First-principles data

AlN(10-10), with one OH on each top Al and one H on each top N, after adsorbing 4.3 HF per nm², 0.93 nm² cell by HSE06//r²SCAN+rVV10 (remark: a rebuilt layer, which a real surface needn't reach; the starting surface has a lower form) → highest occupied level of the slab's upper half (relative to vacuum) -5.90 eV, lowest unoccupied level of the slab's upper half (relative to vacuum) -0.82 eV